Calculations on the (110) face of zincblende zinc polonide with r²SCAN+rVV10 yield a VBM depth below vacuum of 4.9 eV.